DFT results

crystal, symmetry, case, method, remark, electron affinity [eV], experimental value
dirhodium trioxide(II), -, "(010) slab, film 10.3 angstroms in thickness", HSE12, -, 5.1, -
(010) O2 Y1 surface, C2/m, film 9.3 angstroms in thickness, HISS, -, 1.0, -
(100) Al1 As5 Ga2 In2 surface, I-4m2, film 8.2 angstroms in thickness, HSE12s+SOC, -, 3.8, -
(100) Ge2 Si1 surface, Cmc2_1, "slab thickness 11.8 Å, H-passivated", TASK, -, 2.9, -
copper indium disulfide (CuInS2), Pna2_1, "(010) slab, film 11.6 angstroms in thickness", OFR2, -, 4.3, "CuInS2 (chalcopyrite, I-42d): electron affinity 4.04 eV"
(110) Al2 Si1 Te1 surface, I-42d, film 10.5 angstroms in thickness, r2SCAN, -, 4.4, -
(11-20) Ba2 H3 I1 surface, P-3m1, film 6.7 angstroms in thickness, PBEsol, -, 1.3, -
boron monoselenide (BSe), R3m, "2D sheet, 1-layer-thick film", rev-vdW-DF2, -, 3.2, -
In2Ga3P4As, Imm2, "(100) surface, 8.0 Å film", PBEsol, -, 4.1, -
(100) Co1 P1 Te1 surface, P2_1/c, film 11.5 angstroms in thickness, r2SCAN, -, 4.8, -
Ga1 In1 Se3, C2/m, "2D sheet, 1-layer-thick film", HSE06+D3(BJ), -, 4.7, -
(010) Bi2 Fe1 Hf1 O6 surface, P2_1/c, film 12.0 angstroms in thickness, r2SCAN, -, 3.4, -
(11-20) Al3 In1 N2 P2 surface, P3m1, film 5.3 angstroms in thickness, r2SCAN, -, 4.1, -
YBiV2O8, I-4m2, "(100) surface, 7.2 Å film", HSE12+SOC, -, 3.6, -
(11-20) As1 In4 P3 surface, R3m, film 6.3 angstroms in thickness, HSE12, -, 4.3, -
pyrite-type GeN2, Pa-3, "(001) surface, 11.7 Å film", N12, -, 3.4, -
zirconium titanate (ZrTiO4), -, "(110)-oriented slab, thickness ≈ 7 Å, indexed as {100} in the underlying tetragonal cell", HSE06, -, 4.3, -
KCrS2, P-3m1, "(11-20) surface, 7.2 Å film", PBEsol, -, 3.0, -
(11-20) Ca1 Hg1 O2 surface, P6_3/mmc, film 5.3 angstroms in thickness, SOGGA, -, 2.4, -
Zn5SSe3Te, R3m, "(11-20) surface, 8.0 Å film", HSE12, -, 3.3, -
1T-hafnium(IV) sulfide, P-3m1, "2D sheet, 2 monolayers", PBE0@PBE, -, 4.4, -
(11-20) beta-sodium azide surface, -, film 10.9 angstroms in thickness, HSE06, -, 1.0, -
(010) Cd1 Hg1 Se2 surface, Cm, film 10.8 angstroms in thickness, rev-vdW-DF2, -, 4.7, -
diindium trisulfide (In2S3), Pbam, "2D sheet, 1-layer-thick film", LDA, -, 4.6, -
(11-20) Cd3 S3 Te1 Zn1 surface, P3m1, film 8.3 angstroms in thickness, HISS, -, 3.6, -
(100) Bi1 Ir1 S1 surface, Pca2_1, film 6.1 angstroms in thickness, HISS+SOC, -, 4.1, -
(110) La2 Mg1 O4 surface, Cmce, film 7.5 angstroms in thickness, r2SCAN, -, 1.2, -
Zn3SeTe2, Cc, "(010) surface, 18.8 Å film", r2SCAN+D4, -, 3.5, -
Co1 Mn2 O6, C2/m, "2D sheet, 1-layer-thick film", r2SCAN+D3(BJ), not the ground state, 7.7, -
(110) Hg1 S3 Zn2 surface, Cmc2_1, film 7.6 angstroms in thickness, HSE06, -, 3.8, -
(010) Lu2 S2 Te1 surface, Immm, film 7.8 angstroms in thickness, r2SCAN, -, 3.4, -
(001) Nb1 O4 V1 surface, P2/c, film 10.0 angstroms in thickness, v2-sregTM, -, 4.5, -